{"compound": "monoclinic barium carbonate", "space_group": "#11", "method": "r²SCAN", "crystallographic density D_x [g/cm^3]": 4.18, "energy above the convex hull of competing phases [meV per atom]": 15, "cohesive energy E_c [eV atom⁻¹]": 6.05, "lab value": "BaCO3 (witherite, Pnma): density = 4.3 g/cm³"}
{"compound": "Mg5Nb4O15", "space_group": "P1", "method": "r²SCAN", "crystallographic density D_x [g/cm^3]": 4.61}